Compound	Space group	Case	Theory	Remark	Result
wurtzite GaN	P63mc	interstitial S, in the lowest form on its migration path	PBEsol	a rival form or path lies close; not checked against measurements	P_min (q = 0), lowest principal value of the elastic dipole tensor Pij (P > 0 for expansion) 18.0 eV; intermediate eigenvalue of the elastic dipole tensor in charge state 0 (positive for lattice expansion) 22.5 eV; P1 in the 0 charge state (elastic dipole principal values ordered P1 ≥ P2 ≥ P3, positive for dilatation of the crystal) 30.7 eV
HfI4 + Si2H6 → HfHI3 + SiH3SiH2I (gas-phase ligand exchange)	-	-	transition-state theory with Eckart tunneling on ωB97M-V//ωB97X-D3(BJ)	not checked against measurements	log10 k at 100 °C (high-pressure limit, k in cm³ molecule⁻¹ s⁻¹) -28.2; log10 k at 200 °C (high-pressure limit, k in cm³ molecule⁻¹ s⁻¹) -25.3; log10 k at 300 °C (high-pressure limit, k in cm³ molecule⁻¹ s⁻¹) -23.4; log10 k at 400 °C (high-pressure limit, k in cm³ molecule⁻¹ s⁻¹) -22.0
germanium-I	-	phosphorus–vacancy pair (P_Ge–V_Ge), at the measured lattice, charge -1, atom: Ge with 3 Ge at 2.50 to 2.51 Å, 2.0 Å from the defect	PBEsol ΔSCF on r2SCAN geometries	such values missed their lab check; the ground state's spin is unsure; one k-point can split like atoms by about 0.3 eV	Ge 2p XPS chemical shift relative to the defect-free host -0.83 eV
amorphous In-Ga-Zn oxide (In:Ga:Zn = 1:1:2)	-	Zn atom (with a share of the trapped electrons; neighbours O at 2.00, 2.18 and 2.19 Å; nearest metal In at 2.56 Å; 1.62 Å from the defect) at an O vacancy holding one H (charge -1; as H on metal; the missing O was bonded to 1 In and 2 Zn; nearest metals Zn at 1.6 Å, Zn at 1.9 Å, In at 2.0 Å, Zn at 3.0 Å and Zn at 3.1 Å)	LAK ΔSCF on r2SCAN geometries	not checked against measurements; a learned potential made the glass; it may ionize in a larger cell; metals trap two of the electrons, and in HSE06 such forms are almost never as stable as charge +1; without the cell's charged background, about 0.2 eV higher per unit of positive charge	Zn 2p BE shift vs. mean Zn BE of the defect-free film -0.05 eV
ferroelectric t-KNbO3(001) (P4mm) between (001)-oriented aluminum plates with no voltage across them	-	16 cation planes thick, ending in NbO2 below and KO above, fcc Al strained to fit the film, abrupt single-domain model, polarized away from the top interface, planes counted from the interface that the polarization points away from	r2SCAN+rVV10	not checked against measurements; an electrode reconstructed	mean QTAIM charge of the cations in cation plane 7 0.83 e; mean QTAIM charge of the cations in cation plane 8 2.86 e; mean QTAIM charge of the cations in cation plane 9 0.83 e; mean QTAIM charge of the cations in cation plane 10 2.85 e; mean QTAIM charge of the cations in cation plane 11 0.83 e; mean QTAIM charge of the cations in cation plane 12 2.84 e
polar orthorhombic HfO2 (space group 29) with cation-site Gd at 6.25% and compensating O vacancies on 1.56% of the O sublattice	-	coherently strained (001) film, -3% biaxial, disorder represented by one Hf30Gd2O63 quasirandom cell, single ferroelectric domain, 1-axis long, 3-axis parallel to the fluorite-referenced polarization	r2SCAN	not checked against measurements	C44 95 GPa; C55 97 GPa; C66 144 GPa
electron-impact ion-pair formation from gas-phase RhCl(OH) giving Rh(OH)⁺ and Cl⁻	-	-	ωB97M-V//ωB97X-D3(BJ)	not checked against measurements; a ground state's spin is unsure	thermodynamic threshold (T = 0 K) 8.26 eV
amorphous In-Ga-Zn oxide (In:Ga:Zn = 2:1:1)	-	O atom (bonded to 3 In and 1 Zn; 3.10 Å from the defect) at an O vacancy holding two H (charge 0; as two H on metals; the missing O was bonded to 2 In and 2 Zn; nearest metals Zn at 2.0 Å, In at 2.1 Å, In at 2.2 Å, Zn at 2.5 Å and Zn at 3.4 Å)	LAK on r2SCAN geometries	such values missed their lab check; a learned potential made the glass	C_Q(¹⁷O) 1.30 MHz
cleavage of oxygen from surface-bound CH3O, with CH3 and O both staying adsorbed, on C54-TiSi2(111) terminated by silicon	-	-	harmonic transition-state theory on RPBE//rev-vdW-DF2	-	log₁₀ of the forward rate constant kf (s⁻¹) at 200 °C -0.1; log₁₀ of the forward rate constant kf (s⁻¹) at 300 °C 2.4; log₁₀ of the forward rate constant kf (s⁻¹) at 400 °C 4.1
gas-phase dissociative ionization e⁻ + ZnHMe → ZnMe + H⁺ + 2 e⁻	-	-	B2GP-PLYP-D3(BJ)//ωB97X-D3(BJ)	not checked against measurements	thermodynamic threshold (T = 0 K) 16.85 eV
LiF(100) facet	-	reaction LiI* → Li vacancy + LiI(g) at a top Li atom (originally bonded to 5 F), 1.18 nm² supercell	r2SCAN+rVV10	not checked against measurements	etch product desorption energy 3.16 eV
gas-phase reaction CH3N(CH3)CH2CHCH2 → N(CH3)2 + CH2CHCH2	-	-	a collision-limit estimate on CCSD(T)//PBE0-D3(BJ) with Lindemann falloff	not checked against measurements; the program warned about an electronic state	log10 of the upper limit to the rate constant in s⁻¹ at 300 °C in 100 Pa of N2 -5.3
aluminium nitride	#186	ordered alloy formed by replacing 1 out of every 8 N atoms with As, wurtzite phase, neutral Al8N7As cell with P3m1 symmetry, under uniaxial tensile stress in the [0001] direction	r2SCAN	-	true tensile stress σ at ε = 11.2% 27.8 GPa; true tensile stress σ at ε = 11.9% 27.6 GPa
Zn–Se pair (neutral atoms, isolated)	-	best candidate found for the electronic ground state	scalar-relativistic r2SCAN	-	E_HOMO at R = 0.6 Å -2.50 eV; E_HOMO at R = 0.7 Å -2.33 eV; E_HOMO at R = 0.8 Å -6.14 eV; E_HOMO at R = 0.9 Å -6.86 eV; E_HOMO at R = 1 Å -7.22 eV; E_HOMO at R = 1.1 Å -7.50 eV
gas-phase dissociative ionization e⁻ + AsMe2(iPr) → AsMe2 + iPr⁺ + 2 e⁻	-	-	CCSD(T)//ωB97X-D3(BJ)	not checked against measurements	thermodynamic threshold (T = 0 K) 10.01 eV
imidazole adsorbed on 4H-SiC(0001), with one OH on each top Si atom	-	1.02 intact molecules per nm²	r2SCAN+rVV10	an idealized termination	min. d(H···N), H-bond with surface O-H as the donor 1.77 Å
F-covered monoclinic HfO2(-111), 18.3 F atoms/nm²	-	ligand transfer F* + AlCl(CH3)2 → CH3* + AlFCl(CH3), which hands CH3 to a top Hf atom (originally bonded to 5 F and 3 O; already with 1 CH3 in place of as many F), 1.31 nm² supercell	r2SCAN+rVV10	a surface atom is also pulled from its site; the product has a lower form; the starting surface has a lower form; the surface is metastable, as it has a lower form	zero-point energy correction to the reaction energy, from separated reactants to separated products -0.02 eV
Ba3Zr2O7 (Ruddlesden-Popper)	-	(001) epitaxial film at a biaxial misfit strain of 0%, I4/mmm phase	HSE06 on r2SCAN+rVV10 geometries	not checked against measurements; functionals give different space groups	computed bandgap 4.72 eV
non-crystalline InGaZnO4 formed by cooling at 3 kelvin per picosecond	-	O atom (bonded to 1 In, 1 Ga and 1 Zn; 3.46 Å from the defect) at an O vacancy holding two H (charge 0; as two H on metals; the missing O was bonded to 2 In and 1 Ga; nearest metals Ga at 1.9 Å, In at 2.0 Å, In at 2.5 Å, Zn at 3.1 Å and Ga at 3.4 Å)	HSE06 on r2SCAN geometries	such values missed their lab check; a learned potential made the glass	C_Q(¹⁷O) 3.63 MHz
Si	Fd-3m	interstitial Cu at the Frank partial of interstitial type, Burgers vector 1/3⟨111⟩, line along ⟨110⟩, fault plane (111), core structure: 5/7 ring, with every atom fourfold, one defect per 15.4 Å of line	r2SCAN	not checked against measurements	(+1/0) transition level above the bulk valence band maximum for the defect in bulk material 0.66 eV
polar o-ZrO2 with 6.25% of the cations replaced by Ti	-	epitaxial constraint: polar phase (001), biaxial strain +1%, orientation of lowest energy for this phase, 1 SQS, Zr30Ti2O64	r2SCAN+rVV10	-	average Bader charge per Ti atom 2.35 e; average Bader charge per Zr atom 2.69 e; average Bader charge per O atom -1.33 e
Sr3In4Pb	#63	r²SCAN geometry, a < b < c setting	r2SCAN	-	ballistic conductance per unit area across the (111) plane 0.114 ×10¹⁵ S/m²
gaseous SiF3(OSiMe3)	-	name: trifluoro(trimethylsiloxy)silane	B2GP-PLYP-D3(BJ)//ωB97X-D3(BJ)	not checked against measurements; the ion is at best metastable	vertical photodetachment energy of the anion 2.11 eV
Li–Ir pair (neutral atoms, isolated)	-	lowest potential curve found, separated-atom asymptote set to zero	scalar-relativistic CCSD(T)	not checked against measurements; lacks spin-orbit coupling, which matters here	interatomic potential energy U(r) at r = 0.7 Å 120.1 eV; interatomic potential energy U(r) at r = 0.8 Å 71.47 eV; interatomic potential energy U(r) at r = 0.9 Å 42.81 eV; interatomic potential energy U(r) at r = 1 Å 25.77 eV; interatomic potential energy U(r) at r = 1.1 Å 15.70 eV; interatomic potential energy U(r) at r = 1.2 Å 9.792 eV